{"compound": "Sn₂Ta₂TiSe₁₀", "space_group": "No. 156", "method": "rev-vdW-DF2", "density of electronic states g(E) within roughly 0.4 eV on either side of the Fermi level [states/eV per atom]": 0.354}
{"compound": "Ta₂NbTiN₄", "space_group": "No. 156", "system": "+0.5% isotropic strain within the (0001) plane", "method": "GGA-PBEsol", "density of electronic states g(E) within roughly 0.4 eV on either side of the Fermi level [states/eV per atom]": 0.311, "strain-induced change in total energy [meV/atom]": 1.215, "mean in-plane stress (negative in compression) [GPa]": 3.661}
{"compound": "ZrWN₂", "space_group": "No. 174", "system": "-1% isotropic strain within the (0001) plane", "method": "r²SCAN", "density of electronic states g(E) within roughly 0.4 eV on either side of the Fermi level [states/eV per atom]": 0.149, "strain-induced change in total energy [meV/atom]": 4.840, "mean in-plane stress (negative in compression) [GPa]": -6.340}
{"compound": "B2 HgMn", "method": "LDA (VWN)", "density of electronic states g(E) within roughly 0.4 eV on either side of the Fermi level [states/eV per atom]": 0.644, "maximum local spin moment [μB]": 3.625, "experiment": "ordered moment 3.7 μB (powder, for Mn, neutron diffraction)"}
{"compound": "PbSi₁₁", "space_group": "No. 8", "method": "GGA-PBE", "density of electronic states g(E) within roughly 0.4 eV on either side of the Fermi level [states/eV per atom]": 0.072}
{"compound": "Mg₁₄SiBi", "space_group": "No. 38", "method": "GGA-PBE", "density of electronic states g(E) within roughly 0.4 eV on either side of the Fermi level [states/eV per atom]": 0.422}
{"compound": "TiTaMoAl₉", "space_group": "No. 42", "method": "GGA-PBE", "density of electronic states g(E) within roughly 0.4 eV on either side of the Fermi level [states/eV per atom]": 0.261}
{"compound": "Mn₃GaN", "space_group": "No. 221", "system": "spin-polarized, FM", "method": "r²SCAN", "density of electronic states g(E) within roughly 0.4 eV on either side of the Fermi level [states/eV per atom]": 0.845, "spin polarization near the Fermi level [%]": -22.42, "maximum local spin moment [μB]": 2.642, "experiment": "Mn3GaN (cubic, Pm-3m): ordered moment 2.34 μB (for Mn, 4.2 K)"}
{"compound": "TaSiC₂", "space_group": "No. 156", "method": "GGA-PBE", "density of electronic states g(E) within roughly 0.4 eV on either side of the Fermi level [states/eV per atom]": 0.316}
{"compound": "Ti2S2SeTe", "space_group": "P3m1", "method": "PBE+D3(BJ)", "density of electronic states g(E) within roughly 0.4 eV on either side of the Fermi level [states/eV per atom]": 0.622}
{"compound": "IrPt₇Si₈", "space_group": "No. 6", "method": "LAK", "density of electronic states g(E) within roughly 0.4 eV on either side of the Fermi level [states/eV per atom]": 0.222}
{"compound": "Ge₄Si₅C₃", "space_group": "No. 156", "system": "pressurized to 2 GPa", "method": "LDA", "remark": "doubtful", "density of electronic states g(E) within roughly 0.4 eV on either side of the Fermi level [states/eV per atom]": 0.127}
{"compound": "ordered Mo₀.₂₅W₀.₇₅Si₂", "space_group": "No. 12", "method": "GGA-PBE", "density of electronic states g(E) within roughly 0.4 eV on either side of the Fermi level [states/eV per atom]": 0.135}
{"compound": "TiNbSi4", "space_group": "Pmma", "system": "-1.5% biaxial strain in the (001) plane", "method": "r²SCAN", "density of electronic states g(E) within roughly 0.4 eV on either side of the Fermi level [states/eV per atom]": 0.325, "strain-induced change in total energy [meV/atom]": 8.437, "mean in-plane stress (negative in compression) [GPa]": -6.131}
{"compound": "Na2Nb3S6", "space_group": "R32", "system": "+1% uniaxial strain along [0001]", "method": "GGA-PBEsol", "remark": "doubtful", "density of electronic states g(E) within roughly 0.4 eV on either side of the Fermi level [states/eV per atom]": 0.300}
{"compound": "Mo₄FeS₈", "space_group": "No. 216", "system": "in the V₄FeS₈ lattice", "method": "WC", "density of electronic states g(E) within roughly 0.4 eV on either side of the Fermi level [states/eV per atom]": 0.607, "spin polarization near the Fermi level [%]": -12.11, "maximum local spin moment [μB]": 3.096}
{"compound": "ordered Ta₀.₁₂₅Nb₀.₈₇₅P", "space_group": "No. 42", "method": "GGA-PBEsol", "density of electronic states g(E) within roughly 0.4 eV on either side of the Fermi level [states/eV per atom]": 0.281}
{"compound": "gamma′-Fe4C", "space_group": "Pm-3m", "system": "spins ferromagnetic", "method": "revPBE", "density of electronic states g(E) within roughly 0.4 eV on either side of the Fermi level [states/eV per atom]": 0.987, "spin polarization near the Fermi level [%]": -50.13, "maximum local spin moment [μB]": 2.980}
{"compound": "L10 MnPt", "method": "GGA-PBEsol", "remark": "doubtful: the run may have ended in a false, metastable or unconverged electronic or spin state", "density of electronic states g(E) within roughly 0.4 eV on either side of the Fermi level [states/eV per atom]": 0.592, "maximum local spin moment [μB]": 3.443, "experiment": "ordered moment 4.3 μB (tetragonal, for Mn, 290 K)"}
{"compound": "NbMo₃Se₈", "space_group": "No. 25", "system": "+3% strain applied along the [001] axis", "method": "r²SCAN", "remark": "doubtful", "density of electronic states g(E) within roughly 0.4 eV on either side of the Fermi level [states/eV per atom]": 0.252}
{"compound": "Mn₄Ir₃RhSi₄", "space_group": "No. 6", "method": "GGA-PBEsol", "density of electronic states g(E) within roughly 0.4 eV on either side of the Fermi level [states/eV per atom]": 0.513, "spin polarization near the Fermi level [%]": -18.28, "maximum local spin moment [μB]": 3.343}
{"compound": "Sr₃CdIrO₆", "space_group": "No. 167", "system": "+0.8% isotropic strain within the (0001) plane", "method": "LDA", "remark": "doubtful", "density of electronic states g(E) within roughly 0.4 eV on either side of the Fermi level [states/eV per atom]": 0.365, "spin polarization near the Fermi level [%]": -28.87}
{"compound": "Fe", "space_group": "No. 139", "method": "GGA-PBEsol", "density of electronic states g(E) within roughly 0.4 eV on either side of the Fermi level [states/eV per atom]": 1.286, "maximum local spin moment [μB]": 1.366, "experiment": "Fe (γ (fcc)): ordered moment 0.7 μB (for Fe, precipitates in fcc copper, 1.5-4.6 K, neutron diffraction)"}
{"compound": "Ta₅N₆", "space_group": "No. 193", "method": "rev-vdW-DF2", "remark": "doubtful", "density of electronic states g(E) within roughly 0.4 eV on either side of the Fermi level [states/eV per atom]": 0.276}